| Formula | Space group | Case | Method | Calculated band gap [eV] | expt. |
|---|---|---|---|---|---|
| Pb2S3TeZn2 | Amm2 | pressurized to 3 GPa | rMGGAC | 0.46 | - |
| F6KRh | R-3 | - | HSE06 | 1.85 | - |
| BaCu2S2 | I4/mmm | +0.75% uniaxial strain parallel to [110] | AM05 | 0.43 | unstrained BaCu2S2 (α, Pnma): band gap 2.3 eV |
| Y4Si3 | I-43d | at 1.5 GPa | HSE06 | 0.00 | - |
| O2S | Aea2 | pressurized to 1.5 GPa | LDA | 1.51 | - |
| MoNbW5 | Fmm2 | +2% (010) biaxial strain | HSE06 | 0.00 | - |
| Cs4CuKO2S | P4/mmm | - | GW (G0W0 from r2SCAN) | 2.05 | - |
| Ge2Bi2S5 | P3m1 | P3m1 order with 21% unlike pairs | LDA | 0.00 | - |